Calculated properties

Cs2CaCd2S4 [C2/m] | AM05 | calculated lowest direct band-gap energy E_dir: 2.031 eV